Simulation summary

| Compound | Space group | Case | Method | Remark | Result |
|---|---|---|---|---|---|
| orthorhombic Mo3Al2O12 | - | N atom occupying an O lattice site, Wyckoff position 8d at (0.02, 0.18, 0.42) | r²SCAN with HSE06 band edges | - | free-to-bound emission linewidth at room temperature (electron capture in charge state 0) 0.71 eV |
| minrecordite (CaZnC2O6) | - | Li atom occupying a Zn lattice site | r²SCAN with HSE06 band edges | further charges may be stable | free-to-bound emission linewidth at room temperature (electron capture in charge state 0) 0.81 eV |
| NaY(PO4)F | C2/m | Cl on O's site, site 4i at 0.24 0 0.99 | r²SCAN with HSE06 band edges | - | emission FWHM at room temperature for hole capture in charge state -1 0.91 eV |
| zircon-type YPO4 | - | N atom occupying an O lattice site | r²SCAN with HSE06 band edges | - | free-to-bound emission linewidth at room temperature (electron capture in charge state 0) 0.81 eV |
| SrTiSiO5 | C2/c | Nb on Ti's site | r²SCAN with HSE06 band edges | further charges may be stable | emission FWHM at room temperature for hole capture in charge state 0 0.71 eV |
| In2Sc4O9 | P-3c1 | O vacancy defect, crystallographic site 6f, (x, y, z) = (0.31, 0, 0.25) | r²SCAN with HSE06 band edges | - | emission FWHM at room temperature for hole capture in charge state +1 0.64 eV |
| SnCuEr3S7 | P63 | Sn-on-Er antisite defect | r²SCAN with HSE06 band edges | - | free-to-bound emission linewidth at room temperature (electron capture in charge state 0) 0.34 eV |
| Hf3Lu4O12 | P-1 | Cl atom occupying an O lattice site, Wyck. 2i, x/a = 0.41, y/b = 0.58, z/c = 0.18 | r²SCAN with HSE06 band edges | further charges may be stable | emission FWHM at room temperature for hole capture in charge state 0 0.68 eV |
| SrGeTeO6 | P312 | Al atom occupying a Ge lattice site | r²SCAN with HSE06 band edges | further charges may be stable | free-to-bound emission linewidth at room temperature (electron capture in charge state 0) 0.85 eV |
| Wadsley–Roth Nb9O25P | I-4 | Nb interstitial | r²SCAN with HSE06 band edges | further charges may be stable; By its imaginary polar vibration the perfect crystal would distort at 0 K, and these numbers are for the undistorted form | emission FWHM at room temperature for hole capture in charge state +4 0.66 eV |
| β-Si3N4 | - | N vacancy defect, 2c site (1/3, 2/3, 0.25) | r²SCAN with HSE06 band edges | further charges may be stable | free-to-bound emission linewidth at room temperature (electron capture in charge state +1) 0.71 eV |
| zincblende AlAs | F-43m | As-on-Al antisite defect | r²SCAN with HSE06 band edges | - | emission FWHM at room temperature for hole capture in charge state 0 0.25 eV |